Calculated properties

| Formula | Space group | System | Theory | Remark | Ballistic conductance relative to the clean film along the same crystal direction |
|---|---|---|---|---|---|
| tantalum phosphide | #109 | suspended (001)-oriented film, 1.14 nm in thickness,, 8 atomic layers, unlike faces with the top one Ta-terminated, with 9 Cl atoms/nm² adsorbed in an ordered layer on the top face, 300 K, current along the less conductive in-plane <100> axis | PBEsol + non-self-consistent spin-orbit coupling on rescaled r2SCAN geometries | not checked against measurements; for the clean film: functionals differ widely on its moments | 0.584 |
| CuAl2 | I4/mcm | free-standing 1.12 nm thick (101) film, 18 atomic layers, both faces Al-terminated and cut 0.34 Å above the next Cu layer, with 4.3 Cl atoms/nm² adsorbed in an ordered layer on the top face, 300 K, current along [1-1-1] | RPBE on rescaled r2SCAN geometries | not checked against measurements; for the clean film: partly reconstructed from the ideal cut | 0.817 |
| TiSi2 | Fddd | free-standing 0.87 nm thick (111) film, with a the shortest axis and c the longest, 14 atomic layers, both faces Si-terminated and cut 0.28 Å above the next Si layer, with 4.4 O atoms/nm² adsorbed in an ordered layer on the top face, 300 K, current along [10-1] | PBEsol on rescaled r2SCAN geometries | not checked against measurements; partly reconstructed from the ideal cut; for the clean film: partly reconstructed from the ideal cut | 0.872 |
| TaAs | I41md | free-standing 1.17 nm thick (001) film, 8 atomic layers, unlike faces with the top one Ta-terminated, with 8.4 H atoms/nm² adsorbed in an ordered layer on the top face, 300 K, current along the more conductive in-plane <100> axis | DFT (r2SCAN) | not checked against measurements; for the clean film: a lower magnetic state may have been missed; for the clean film: magnetic here, unlike the bulk, perhaps spuriously | 1.64 |